First-principles data

At the PBEsol level, CaZn2Cu3 (Cmmm) shows an average distance between Cu and its 6 nearest neighbours of 2.511 angstrom.